Calculated properties

Crystal; Symmetry; System; Method; Result
Ti2MnCu; Fm-3m; -; r2SCAN; net magnetic moment μ 0.0 Bohr magnetons per atom
VCoAl2; P4/mmm, no. 123; (102) face; r2SCAN; workfunction 4.7 eV
Cu2NiO3; P-1; -; r2SCAN+U; "mass density 6.49 g/cm3; decomposition energy ΔE_d (compound minus competing phases) 39 meV atom⁻¹"
Sr7Cu4Tc6O21; P2/c; -; r2SCAN+U; K_0 147 GPa
ScAl3O6; R3, no. 146; (2-1-16) face; r2SCAN; specific surface energy 1.8 J/m²
CaSc2O4 (calcium scandium oxide); Cmcm, no. 63; -; r2SCAN; "modulus of rigidity (G) 90 GPa; E-modulus 228 GPa"
FeNi3Al2; P-3m1, no. 164; -; r2SCAN; "modulus of rigidity (G) 46 GPa; E-modulus 127 GPa"
Zr2SiO6; C2/c, no. 15; -; r2SCAN; volume per atom 10 A^3/atom
Ag2MnV3Se2S6; R3m, no. 160; -; r2SCAN+rVV10; "maximum on-site magnetic moment 3.59 μB; magnetisation μ_0M 0.35 T; absolute value of the spin polarization at E_F 90 %; energy by which FM order is favored over the best competing order 42 meV per magnetic atom"
Cu2ZnO4; P2/c; -; r2SCAN; formation enthalpy -0.8 eV atom⁻¹
Nb5Co4Ge; P2/c, no. 13; -; r2SCAN; formation enthalpy -0.2 eV atom⁻¹
Cd2Mn3O8; C2/m; -; r2SCAN; K_0 161 GPa